DFT (r2SCAN) predicts that Ti-for-Al substitution at the coincidence-site-lattice interface of NiAl(110) with O-terminated α-quartz SiO2(0001) (1.74 nm² of interface per solute atom, surface cell ratio 15:8, relative rotation 30°, residual SiO2 strain 2.9% / 0.8%) (remark: not checked against measurements; an idealized interface, with no sites tried inside the SiO2; the partner has distorted; the conductor would break within itself first; the fracture surfaces are metastable; the bare oxygen-rich face may have a lower form) has a free-surface segregation energy from a substitutional site in bulk NiAl (negative if bound) (solute on the NiAl fracture surface) of -0.10 eV.